Crystal	Space group	System	Method	Remark	Result
Sr3VSi2O8	P-3m1	neutral V-on-Si antisite, 42-atom cell	DFT (r2SCAN)	-	average outward movement of the atoms coordinating the defect site 0.156 Å; max. displacement of host atoms 0.214 Å
Sc2VRh5B2	P4/mbm, tetragonal	neutral vanadium-on-rhodium antisite defect (14-fold site), 40-atom cell	DFT (r2SCAN)	doubtful: a label or description may not fit the structure that was computed	average outward movement of the atoms coordinating the defect site -0.005 Å
BaMg2AgSi	I4mm	neutral Si-on-Mg antisite, 25-atom cell	DFT (r2SCAN)	-	average outward movement of the atoms coordinating the defect site -0.070 Å; max. displacement of host atoms 0.187 Å
Pd15AuIn4	P4/mmm, tetragonal	neutral V_{Pd} (site 1 of 6), 40-atom cell	DFT (r2SCAN)	-	average outward movement of the atoms coordinating the defect site -0.033 Å; max. displacement of host atoms 0.052 Å
ZnAl4O7	C2/c, monoclinic	neutral V_{O} (site 1 of 4), 48-atom cell	hybrid DFT (HSE06)	-	average outward movement of the atoms coordinating the defect site -0.154 Å; max. displacement of host atoms 0.160 Å
Y2AuIn8	Cmmm, orthorhombic	neutral Au_{Y}, 33-atom cell	DFT-PBEsol	-	average outward movement of the atoms coordinating the defect site -0.050 Å; max. displacement of host atoms 0.150 Å
YRu2GeP	I4mm, tetragonal	neutral V_{Ru}, 25-atom cell	DFT (r2SCAN)	-	average outward movement of the atoms coordinating the defect site -0.134 Å; max. displacement of host atoms 0.208 Å
CrIr3	P6_3/mmc, hexagonal	neutral V_{Ir}, 24-atom cell	DFT (r2SCAN)	-	average outward movement of the atoms coordinating the defect site -0.024 Å; max. displacement of host atoms 0.037 Å